Task: estimate the optB88-vdW result for LaNbO4 (I41/a).
Answer: E_form -3.58 eV/atom

Task: estimate the r²SCAN+D3(BJ)-ATM result for a neutral S vacancy (V_S) (site 1 of 3) in ordered CsYS1.5Te0.5 (P3m1) (32-atom supercell).
Answer: net spin magnetic moment per cell 0.000 μB and maximum site-projected spin moment 0.000 μB